First-principles data

r2SCAN ΔSCF run on a-InZnO (In:Zn = 1:5), O atom (of a hydroxyl; neighbours Zn at 1.99 Å (which has 4 O), Zn at 2.04 Å (4 O), Zn at 2.07 Å (5 O); H at 0.999 Å; 1.0 Å from the defect) at interstitial H (charge +1; as a hydroxyl; nearest metals Zn at 2.3 Å, Zn at 2.4 Å, Zn at 2.6 Å, Zn at 2.7 Å and Zn at 2.8 Å) (remark: a learned potential made the glass; includes a lasting rearrangement of the glass; without the cell's charged background, about 0.2 eV higher per unit of positive charge) finished: O 1s core-level binding energy shift relative to the O average in the defect-free film = 0.89 eV
HSE06 run on zircon-type HfSiO4, B–vacancy defect pair (B_Si–V_O), charge +2, spin 1/2, about Cs symmetry, nucleus: O with 1 B at 1.41 Å and 1 Hf at 2.25 Å, with the most spin finished: oxygen-17 hyperfine interaction tensor eigenvalue closest to zero = 61.1 MHz, principal component of A(¹⁷O) with the second-largest magnitude = 64.9 MHz, ¹⁷O HFC principal value A_ii (greatest in magnitude) = -294 MHz, core contribution to the ¹⁷O Fermi contact term = 101 MHz
HSE06 run on (V_N + 2H) defect near the interface of Al2O3 with the Al0.25Ga0.75N(0001) substrate, interface 1 (Al2O3 on Ga-polar Al0.25Ga0.75N(0001)), 1.5 Å into the Al0.25Ga0.75N (remark: one site in one model; its depth differs with its charge; this method missed its lab check) finished: one third of the trace of the 69Ga hyperfine tensor A, atom with the most spin, charge state +2 = 1045.7 MHz
LAK on r2SCAN geometries run on a-InGaO (In:Ga = 2:1), O atom (bonded to 3 In and 1 Ga; 3.55 Å from the defect) at interstitial H (charge -1; as a hydroxyl; nearest metals In at 2.1 Å, In at 2.4 Å, In at 2.4 Å, In at 2.7 Å and In at 2.8 Å) (remark: such values missed their lab check; a learned potential made the glass; the structure isn't a minimum in HSE06; it may ionize in a larger cell; metals trap two of the electrons, and in HSE06 such forms are almost never as stable as charge +1) finished: ¹⁷O quadrupole coupling constant (C_Q) = 1.41 MHz
HSE06 on r2SCAN geometries run on amorphous multicomponent oxide with In, Ga and Zn cations in a mole ratio of 4:1:1, Zn atom (bonded to 4 O; 2.71 Å from the defect) at interstitial H (charge +1; as a hydroxyl; nearest metals In at 2.7 Å, Zn at 2.7 Å, Zn at 2.8 Å, In at 2.8 Å and In at 2.9 Å) (remark: such values missed their lab check; a learned potential made the glass) finished: C_Q(⁶⁷Zn) = -28.2 MHz
TASK on r2SCAN geometries run on Sc-substituted R3m InGaZnO4 (Zn-site fraction 6.25%, dopant density 7.7×10²⁰ cm⁻³), layered Ga/Zn ordering, periodically repeated neutral impurities, r2SCAN lattice of the pure host crystal, spin-orbit coupling not included (remark: not checked against measurements) finished: penetration of the Fermi level into the conduction band of the impurity-free host with as many electrons in a uniform positive background = 0.925 eV
HSE06-D3(BJ)//r2SCAN+rVV10 with a ωB97M-V cluster correction run on β-Si3N4(0001) with NH2 at 6.0 × 10¹⁴ cm⁻² and NH at 6.0 × 10¹⁴ cm⁻², reaction N-WF3(NH2)2* + NH3 → N-WF2(NH2)3* + HF (co-reactant's ligand exchange; following N-H* + WF6 → N-WF5* + HF and then N-WF5* + NH3 → N-WF4(NH2)* + HF and then N-WF4(NH2)* + NH3 → N-WF3(NH2)2* + HF; the grafted W is bonded to one N of the surface; one surface proton has also moved), simulation cell of area 1.50 nm² (remark: not checked against measurements; includes a rearrangement of the surface; other bonds change too) finished: E(pre-reaction complex) − E(surface) − E(gas-phase reactant) = -0.47 eV
r2SCAN+rVV10 run on 4H-SiC(0001), with one H on each top Si atom, after adsorbing 6.1 HF per nm², reaction HF(g) → HF(surface, split or whole), 0.98 nm² cell (remark: this method missed its lab check on metals; a rebuilt layer, which a real surface needn't reach; on the hexagonally stacked one of this polytype's two terraces) finished: cumulative average reaction energy up to this coverage, starting from zero = -1.10 eV, average ΔE of reaction over the coverage range from 4.1 per nm² to the present coverage = -1.11 eV
r2SCAN ΔSCF run on In2O3 in the amorphous state, In atom (with a share of the trapped electrons; neighbours O at 2.12, 2.13, 2.19 and 2.38 Å; nearest metal In at 2.77 Å; 4.03 Å from the defect) at interstitial H (charge -1; as a hydroxyl; nearest metals In at 2.7 Å, In at 2.8 Å, In at 2.9 Å, In at 3.2 Å and In at 3.7 Å) (remark: not checked against measurements; a learned potential made the glass; metals trap two of the electrons, and in HSE06 such forms are almost never as stable as charge +1; without the cell's charged background, about 0.2 eV higher per unit of positive charge) finished: In 3d core-level binding energy shift relative to the In average in the defect-free film = -0.06 eV
HSE06 on r2SCAN geometries run on amorphous multicomponent oxide with In, Ga and Zn cations in a mole ratio of 2:1:1, O atom (bonded to 1 Ga and 2 Zn; 3.11 Å from the defect) at an O vacancy holding one H (charge -1; as H on metal; the missing O was bonded to 1 In, 1 Ga and 1 Zn; nearest metals Ga at 1.5 Å, In at 1.9 Å, Zn at 2.4 Å, Ga at 3.4 Å and Ga at 3.6 Å) (remark: such values missed their lab check; a learned potential made the glass; it may ionize in a larger cell; metals trap two of the electrons, and in HSE06 such forms are almost never as stable as charge +1) finished: ¹⁷O quadrupole coupling constant (C_Q) = 4.36 MHz
r2SCAN+rVV10 run on Ru(EtCp)2 adsorbed on fluorinated monoclinic HfO2(001), with 7.6 bridging F per nm², not dissociated, surface concentration 0.95E14 cm-2 (remark: one of several forms of this termination; the surface is metastable, as it has a lower form) finished: minimum C-Hf distance between adsorbate C and surface Hf = 2.83 angstrom, largest adsorption-induced change in Ru-C bond length = 0.019 angstrom, maximum adsorption-induced C–C bond length change = 0.017 angstrom
ωB97M-V/C-PCM//B3LYP-D4 run on aqueous cleavage of the Si-N bond of Si(OPO(OH)2)(OH)2-NHSiH3 (a cluster model of nitride in phosphoric acid) by two HF, 1 M pre-complexed etchant, +3 explicit H2O, associative route (remark: this method missed its lab check) finished: relative Gibbs energy of the post-reaction complex (25 °C, separated reactants as zero) = -88.3 kJ/mol
r2SCAN+rVV10//rev-vdW-DF2 run on conversion of adsorbed 1,3-cyclohexadiene into cyclo[CH2CHCHCHCHCH]* and H* on Ru(0001) precovered with 5.9 CH3/nm², 1.02 nm² cell, chd: 1,3-cyclohexadiene (remark: the same calculation in rev-vdW-DF2 missed its lab check on clean surfaces' barriers) finished: activation energy from the adsorbed reactant = 0.29 eV, ΔΔE_TS (covered − clean, each vs. gas phase) = 1.63 eV
PW6B95-D3(BJ)//ωB97X-D3(BJ) run on vapor-phase conversion of Rh(CH2CHCH2)3 and TiCl4 into Rh(CH2CHCH2)2Cl and Ti(CH2CHCH2)Cl3 by exchange of ligands (remark: not checked against measurements; part of the path wasn't followed, so the barrier may be higher; a lower saddle may exist) finished: H(TS) − ΣH(isolated starting reactants) at 298 K for step 1 of 2 on the singlet path = 41.9 kJ/mol
HISS run on monoclinic ZrO2 (P2_1/c, no. 14), Sb substituting for Zr, μ_tot(q = +1) = 0 μB, μ_tot(q = 0) = 1 μB (remark: one charge is never the lowest (negative U)) finished: configuration-coordinate difference ΔQ between the q = +1 and q = 0 equilibrium geometries = 2.75 amu^½ Å, largest atomic displacement between the +1 and 0 charge states = 0.33 angstrom
RPBE on rescaled r2SCAN geometries run on Ru2Al3 (I4/mmm, no. 139), free-standing 0.47 nm diameter [100] nanowire, longitudinal transport at 300 K, one 4-atom Al2Ru2 unit per period (remark: not checked against measurements; functionals differ widely on its moments) finished: G_ball = 3.46 G₀, ballistic electrical conductance divided by cross-section area = 1.49 ×10¹⁵ S/m², ratio of ballistic conductance per cross-sectional area to that of the bulk = 3.12, σ/σ_bulk (same constant τ) = 2.94, ratio of majority-spin to total ballistic conductance = 43 %
r2SCAN run on RuSi (Pm-3m, no. 221), constant hydrostatic P = 8 GPa, tension ∥ [100], other σ_ij relaxed, σ and ε referenced to the state under P alone (remark: past the first instability in r2SCAN) finished: H(ε = 10%) − H(ε = 0) in tension = 145.3 meV per atom, H(ε = 10.9%) − H(ε = 0) in tension = 165.7 meV per atom, H(ε = 12.5%) − H(ε = 0) in tension = 201.7 meV per atom, H(ε = 15%) − H(ε = 0) in tension = 254.6 meV per atom
r2SCAN+rVV10 run on TaN(100) slab (cubic polymorph), initially bare, with F surface coverage of 2.6 atoms per square nanometre, reaction F(g) → F(surface), cell area 0.77 nm² (remark: not checked against measurements; the starting surface has a lower form) finished: cumulative average reaction energy up to this coverage, starting from zero = -5.77 eV
r2SCAN run on amorphous multicomponent oxide with In, Ga and Zn cations in a mole ratio of 1:2:1, O atom (of those within 4 Å) whose 1s level changes most at interstitial H (charge -1) (remark: such values missed their lab check; a learned potential made the glass; most sites include a lasting rearrangement of the glass; most sites probably have a lower form) finished: ¹⁷O NQCC magnitude abs(C_Q), averaged over the 4 sites where it is bonded to 1 In, 2 Ga and 1 Zn = 2.87 MHz, ¹⁷O NQCC magnitude abs(C_Q), averaged over the 3 sites where it is bonded to 1 In, 1 Ga and 1 Zn = 4.90 MHz
r2SCAN run on a-InZnO (In:Zn = 5:1), O atom (bonded to 3 In and 1 Zn; 3.00 Å from the defect) (the higher in coupling of 2 such) at an O vacancy (charge +2; the missing O was bonded to 1 In and 2 Zn; nearest metals In at 2.2 Å, Zn at 2.3 Å, Zn at 2.5 Å, In at 3.2 Å and In at 3.7 Å) (remark: such values missed their lab check; a learned potential made the glass) finished: ¹⁷O quadrupole coupling constant (C_Q) = 2.00 MHz, EFG asymmetry parameter η = 0.54
r2SCAN run on Rh (Fm-3m, no. 225), cleavage through a sheet of Ca on Rh sites in the (111) plane, 1 Ca per 4 primitive in-plane unit cells (planar density 4.0 × 10¹⁴ cm⁻²), electrically neutral cell, fracture plane between layers initially 2.19 Å apart (remark: r2SCAN probably overstates the clean faces' magnetism) finished: energy per unit area to pull the two half-crystals rigidly apart by 0.25 Å = 0.353 J/m^2, energy per unit area to pull the two half-crystals rigidly apart by 0.45 Å = 0.891 J/m^2, energy per unit area to pull the two half-crystals rigidly apart by 0.5 Å = 1.035 J/m^2, energy per unit area to pull the two half-crystals rigidly apart by 0.65 Å = 1.460 J/m^2, energy per unit area to pull the two half-crystals rigidly apart by 0.9 Å = 2.103 J/m^2, energy per unit area to pull the two half-crystals rigidly apart by 1.4 Å = 3.030 J/m^2
optB88-vdW//rev-vdW-DF2 run on HCO adsorbed on the Mo(110) surface precovered with 1.7 × 10^14 C6H6/cm², A = 1.75 nm² (remark: the same calculation in rev-vdW-DF2 missed its lab check on clean surfaces) finished: energy of formation from CH4(g), H2O(g) and H2(g) = 0.13 eV
RPBE run on Σ3 (22-1)/(001)[1-10] asymmetric tilt grain boundary in fcc Cu, tension along z (GB normal) at 0 K, ε_xx = ε_yy = 0, 42-site bicrystal, min. width 2.5 Å, inter-GB distance 13 Å, ENCUT = 450 eV, ε_zz referred to the pure bicrystal length, σ_zz > 0 for tension finished: σ_nn(ε = 18%) = 16.0 GPa
HISS run on interstitial oxygen near the interface between amorphous Al2O3 and bixbyite In2O3(001), 2.7 Å into the amorphous Al2O3 from interface 2, bonded to 1 Al + 1 In + 1 O at charge +2, bonded to 2 Al + 2 In at charge -2, Fermi level at the VBM of bixbyite In2O3, against O2 molecules (remark: one site in one model; the defect moves or rebonds away from this site; not converged with the cell's size; its depth differs with its charge; not checked against measurements) finished: E_f (q = -1) = 3.98 eV
PBEsol + harmonic transition-state theory on rescaled r2SCAN geometries and vibrations run on TaC (Fm-3m, no. 225), P interstitial migration, stable configuration: substitutional P on the C sublattice plus the ejected C atom (remark: not checked against measurements; the small cell strains the interstitial, raising its energy; the small cell strains the saddle, raising its energy; most of the impurity would be trapped at vacancies, so a measured diffusivity would be lower; reaching this path from the most stable site may cost more) finished: log₁₀ D (D in m²/s) at 100 °C = -46.4, log₁₀ D (D in m²/s) at 400 °C = -29.1, log₁₀ D (D in m²/s) at 800 °C = -21.1, diffusion E_a (local Arrhenius slope, 400 °C) = 2.86 eV, base-10 logarithm of the Arrhenius prefactor for diffusion in m²/s at 400 °C = -7.7
HSE06 run on V_As defect in the vicinity of the interface between Al2O3 and the In-terminated (001) surface of InAs, 8.2 Å into the InAs from interface 2, the lower cation-terminated (001) face of InAs against Al2O3, at a site bonded to 4 In (remark: one site in one model; includes a wider rearrangement of the stack; a charge may be bound only by the small cell; this method missed its lab check) finished: disproportionation energy U_eff for 2 D^q → D^(q+1) + D^(q−1), q = -2 = 0.09 eV
rev-vdW-DF2//r2SCAN+rVV10 run on initially bare Si(111), with adatoms and rest atoms (2×2), after adsorbing 10.4 I per nm², reaction HI(g) → I(surface) + 1/2 H2(g), 1.53 nm² cell (remark: r2SCAN+rVV10 missed its lab check on metals; a rebuilt layer, which a real surface needn't reach) finished: cumulative average reaction energy up to this coverage, starting from zero = -1.18 eV
r2SCAN run on cubic Y2O3 (Ia-3, no. 206), Ge substituting for Y, at the Y site with 6 O neighbors (average distance 2.28 Å), spin moment 1 μB in the 0 charge state and 0 μB in the -1 charge state (remark: one charge is never the lowest (negative U); one vibration describes it poorly; such barriers missed their lab check, and real ones can be far lower) finished: classical electron-capture energy barrier from the crossing of the configuration-coordinate curves, initial charge 0 = 0.29 eV, Marcus barrier height for electron trapping at the defect with charge 0 = 0.15 eV
r2SCAN-D4//ωB97X-D3(BJ) run on the product complex of the gas-phase abstraction Pt(CH3)2(cod) + F → Pt(cyclo[CH2CH2CHCHCH2CHCHCH])(CH3)2 + HF, doublet; cod: 1,5-cyclooctadiene (remark: not checked against measurements) finished: enthalpy minus the summed enthalpies of the isolated reactants, all at 298 K = -240.0 kJ/mol
r2SCAN on r2SCAN+rVV10 geometries run on clean (10-10) surface of AlN, C atom (bonded to O and Co) of intact adsorbed CoCp(CO)2, coverage 1.08 × 10¹⁴ cm⁻² finished: ground-state partial charge on C from Bader analysis = 0.74 e
rev-vdW-DF2 run on reaction Co(tmeda)Cl2* → Co(CH3N(CH2)CH2CH2N(CH3)CH3)Cl2* + H* on Co/Si-terminated CoSi(100) precovered with 2.6 N(CH3)2 per nm², 1.56 nm² cell, tmeda: tetramethylethylenediamine (remark: this method missed its lab check on clean surfaces' barriers; the barrier may be far too high, as the path may not begin at the reactant's lowest pose; the clean surface was searched harder than the layer; it binds differently on the clean surface) finished: ΔΔE_TS (covered − clean, each vs. gas phase) = 1.86 eV
r2SCAN ΔSCF on r2SCAN+rVV10 geometries run on anatase TiO2(001) hydroxylated to 4.7 terminal OH groups/nm², C atom (in C11H19O2Ti; bonded to 3 H and O) of the adsorbed product of the step O-Ti(C5Me5)(OMe)2* + H2O → O-Ti(C5Me5)(OH)(OMe)* + MeOH (earlier: Ti(C5Me5)(OMe)3 binds at O-H and loses OMe as MeOH), coverage 0.78 × 10¹⁴ cm⁻² (remark: its lab check passed, but had no case like this; the real surface's full reconstruction is left out; the product may have lower forms) finished: C 1s core ionization energy (relative to the vacuum level of the surface with no adsorbate, calibrated using one experimental peak) = 291.76 eV